Computed values

amorphous InGaZnO4 of low density (5.24 g/cm³), In atom (neighbours O at 2.09, 2.11, 2.12, 2.17 and 2.22 Å; nearest metal In at 3.11 Å; 2.29 Å from the defect) at an O vacancy (charge +1; the missing O was bonded to 2 In and 1 Ga; nearest metals Ga at 1.8 Å, In at 2.3 Å, In at 2.4 Å, Ga at 3.2 Å and In at 3.4 Å); LAK on r²SCAN geometries (remark: not checked against measurements; a learned potential made the glass; the isotropic part lacks core polarization; this form is never the stable one in HSE06); ¹¹⁵In hyperfine tensor average (Axx + Ayy + Azz)/3 64.0 MHz; A_min(¹¹⁵In) (hyperfine principal value of smallest magnitude) 57.0 MHz; intermediate-magnitude principal value of the ¹¹⁵In hyperfine tensor 58.0 MHz; ¹¹⁵In A-tensor principal value (largest by absolute value) 78.0 MHz